| crystal | symmetry | functional | shear modulus G [GPa] | E-modulus [GPa] |
|---|---|---|---|---|
| LaPtGaH2 | P63/mmc | DFT-r2SCAN | 32 | 87 |
| intermetallic Pt2Au3 | R-3m | DFT-r2SCAN | 36 | 101 |
| SrAg2Se2 | P-3m1 | DFT-r2SCAN | 18 | 49 |
| Sc2SnO5 | Cmcm | DFT-r2SCAN | 65 | 173 |